Computed values

formula & space group & method & result \\
\hline
tetragonal AuNa₅O₂Se & P4/mmm & DFT-r2SCAN & ab-plane hole mass 3.1 m0; hole effective mass along the c axis 1.3 m0 \\
monoclinic La₂MnNiO₆ & C2/m & r2SCAN+U & hole effective mass along [010] 0.57 m0; effective mass of holes at 4° to the c-axis 0.60 m0; hole mass 4° off the bc-plane normal 6.1 m0 \\
monoclinic BaO₁₀Si₃Yb₂ & P2₁/m & DFT-r2SCAN & effective mass of holes at 6° to the c-axis 10 m0; hole mass 6° off the bc-plane normal 39 m0 \\
BaUO3 & Imma & r2SCAN+U & hole effective mass along [010] 2.9 m0; hole effective mass along the c axis 11 m0; mh* along a 12 m0 \\
triclinic C₈H₆O₄S₂W & P-1 & r2SCAN+rVV10 & hole effective mass along [010] 2.4 m0; hole mass 13° off the bc-plane normal 6.2 m0 \\
rhombohedral F₁₂NaSc₃Tl₂ & R-3m & DFT-r2SCAN & ab-plane hole mass 18 m0; hole effective mass along the c axis 5.2 m0 \\
tetragonal Br₅Fr₂INb & I4mm & r2SCAN+rVV10 & ab-plane hole mass 2.0 m0; hole effective mass along the c axis 1.8 m0 \\
orthorhombic O₃TlV & Pbcm & DFT-r2SCAN & hole effective mass along [010] 1.3 m0; mh* along a 2.8 m0; hole effective mass along the c axis 18 m0 \\
triclinic F₆MnYb & P-1 & r2SCAN+U & hole effective mass at 7° from the normal to the ac plane 1.4 m0; hole effective mass mh* at 16° to the [10−1] axis 4.6 m0; hole effective mass mh* at 20° to the [101] axis 6.2 m0 \\
orthorhombic AgBrF₃Rb₂ & Amm2 & DFT-r2SCAN & mh* along a 0.56 m0; hole effective mass along the c axis 38 m0 \\
RbRhF5 & Imma & DFT-r2SCAN & mh* along a 2.8 m0; hole effective mass along [010] 11 m0 \\
RbMgPO4 & Pnma & DFT-r2SCAN & hole effective mass along [010] 1.9 m0; hole effective mass along the c axis 2.1 m0; mh* along a 50 m0 \\